{"compound": "Ta2VW3", "space_group": "P4/mmm", "method": "HSE06", "density of states within about 0.2 eV of the Fermi level [states/eV per atom]": 0.627}